DFT results

Compound	Symmetry	Theory	Result
tetragonal Ag₂CaZn₂	I4/mmm	r²SCAN	softest optical mode frequency at q = 0 (negative if unstable) 84.92 cm⁻¹
tetragonal AlCaLi₂S₄	I4̄2m	HSE	density of states N(E) averaged over approximately EF ± 0.2 eV 0.654 states/eV per atom